With r²SCAN, we obtain for monoclinic LiSr<sub>2</sub>Mg<sub>2</sub>ScN<sub>4</sub> (space group P2<sub>1</sub>, #4) a modulus of rigidity of 63 GPa and a Young modulus of 155 GPa.